{"compound": "scandium antimonide (ScSb)", "system": "film with its surfaces parallel to the (001) planes, thickness ~12 Å, Y replacing the outermost Sc atoms", "method": "DFT-PBE", "avg. NN distance rNN [Å]": 2.956, "thickness t measured between outermost atomic centres [Å]": 9.428, "nearest-neighbour distance from a substitution site to the rest of the slab [Å]": 2.961}
{"compound": "antifluorite Na2Se", "space_group": "Fm-3m", "system": "(110) surface, 9.7 Å film", "method": "MS2", "E_vac − E_VBM [eV]": 4.73}
{"compound": "ZrTaSiGe", "space_group": "Pmmm", "method": "PET-OMAD-S (machine-learned potential)", "mixing enthalpy with respect to Pmmm Zr2SiGe and Pmmm Ta2SiGe [meV/atom]": 17.97}
{"compound": "calcite-type magnesium carbonate", "system": "neutral carbon self-interstitial, 30 atoms per supercell, pure elements as reference", "method": "DFT-PBEsol", "defect formation energy [eV]": 5.72}
{"compound": "In2AlAs2Sb", "space_group": "P3m1", "system": "(11-20) facet, d_slab = 4.3 Å", "method": "DFT-r2SCAN", "E_vac − E_VBM [eV]": 5.41}
{"compound": "Cr2VTe4", "space_group": "C2/m", "system": "(001) facet, d_slab = 12.3 Å", "method": "DFT-PBE", "avg. NN distance rNN [Å]": 2.672, "extent of the slab's atomic coordinates along the surface normal [Å]": 11.47, "closest atom–atom distance [Å]": 2.575}
{"compound": "manganese telluride (MnTe)", "space_group": "P6_3/mmc", "system": "antimony dopant on a tellurium site, site fraction 1/16", "method": "DFT (LDA)", "remark": "doubtful", "net magnetic moment of the simulation cell (spin only) [μ_B]": 32.88, "maximum site-projected spin moment [μ_B]": 2.077}
{"compound": "Zr2SnSiO8", "space_group": "I-4m2", "system": "(100) facet, d_slab = 6.8 Å", "method": "DFT-PBE", "E_vac − E_VBM [eV]": 7.17}
{"compound": "LaAgF4", "space_group": "R-3m", "method": "PBEsol+D3(BJ)", "average electron effective mass [mₑ]": 0.57}
{"compound": "GeCrTe3", "system": "nanosheet", "method": "DFT-PBEsol", "cell length a [Å]": 6.788, "thickness t measured between outermost atomic centres [Å]": 3.396}
{"compound": "CsCl-type potassium iodide", "system": "(110) facet, d_slab = 6.1 Å", "method": "PBE+D4", "remark": "doubtful: it includes the strain energy of another functional's geometry", "E_surf [J/m²]": 0.19, "experiment": "KI (Fm-3m): surface energy 0.139 J/m² ((001) face, extrapolated to 0 K, cleavage or contact angle)"}
{"compound": "molybdenum disulfide (MoS2)", "system": "iron dopant on a molybdenum site in a sheet, 25% Fe-doped", "method": "PW91", "CBM depth below vacuum [eV]": 5.02}